Computed values

| Crystal | Symmetry | Case | Theory | Remark | E_vac − EF [eV] |
|---|---|---|---|---|---|
| PtSTe | P3m1 | nanosheet, 2-layer | LDA | doubtful | 4.30 |
| CaMnSi | P4/nmm | (100) surface, 5.9 Å film | LDA | - | 3.36 |
| L10 NiCu | P4/mmm | (110) surface, 3.5 Å film | PBEsol | - | 5.06 |
| NiCoHfSi2 | I-4m2 | (100) slab, 7.4 Å thick film | AM05 | doubtful: the cells may differ in a second way, such as a distortion that only some of them made, so their differences needn't come from the stated change | 4.16 |